First-principles data

formula; case; method; remark; log10(k_f/s⁻¹) at 200 °C; log10(k_f/s⁻¹) at 300 °C; log10(k_f/s⁻¹) at 400 °C
HCOOH* dissociation to CHOH* and O* on the Rh(111) surface with 1.9 preadsorbed EtCp ligands per nm²; A = 1.57 nm²; harmonic transition-state theory on RPBE//rev-vdW-DF2; the reactant is unbound in this method, so this means little; 4.7; 6.1; 7.0